{"compound": "monoclinic MnReAu2Ga4", "space_group": "C2/m, monoclinic", "method": "DFT-r2SCAN", "remark": "doubtful: it includes the strain energy of another functional's geometry", "ΔH_mix relative to MnAuGa2 (Pmma) and ReAuGa2 (Pmma) [meV/atom]": -56.99}